Computed values

- α-quartz GeO₂ (No. 152), titanium replacing germanium (Ti_Ge), charge +1, spin 1/2, about C1 symmetry, nucleus: Ge with 4 O at 1.73 to 1.76 Å, 4.36 Å from the atom with the most spin: r2SCAN on HSE06 geometries (remark: a lower, rearranged state exists; the isotropic part lacks core polarization) ⁷³Ge Fermi contact hyperfine interaction 1.52 MHz, ⁷³Ge dipolar hyperfine constant T (A∥ = a_iso + 2T) -0.02 MHz
- Ge, aluminum–sulfur defect pair (Al_Ge–S_Ge), at the measured lattice, charge 0, spin 1/2, about C3v symmetry, nucleus: Ge with 4 Ge at 2.45 Å, 7.92 Å from the atom with the most spin, mean of 6 alike: PBEsol on HSE06 geometries (remark: the cell is far too small for this state; sensitive to the k-mesh; the isotropic part lacks core polarization) ⁷³Ge Fermi contact hyperfine interaction -12.4 MHz, ⁷³Ge dipolar hyperfine constant T (A∥ = a_iso + 2T) -0.21 MHz
- zinc-blende Si₀.₅Ge₀.₅ (No. 216), gallium–vacancy defect pair (Ga_Si–V_Si), an ordered alloy, charge 0, spin 1/2, about C1 symmetry, nucleus: Ge with 3 Si at 2.40 to 2.41 Å, with the most spin: r2SCAN on HSE06 geometries (remark: the isotropic part lacks core polarization) ⁷³Ge Fermi contact hyperfine interaction -126 MHz, ⁷³Ge dipolar hyperfine constant T (A∥ = a_iso + 2T) -18.3 MHz